HISS run on Ge on Ga's site with added H near the interface of amorphous SiO2 on amorphous InGaZnO4, 2.5 Å into the amorphous InGaZnO4 from interface 1 (remark: one site in one model; not checked against measurements) finished: binding energy with respect to atomic H (positive = exothermic binding) at EF = EV of amorphous InGaZnO4 = 5.69 eV, H binding energy with EF at midgap of a-InGaZnO4 (free-atom reference, positive = bound) = 3.91 eV, H binding energy with EF at the conduction band edge of a-InGaZnO4 (free-atom reference, positive = bound) = 2.14 eV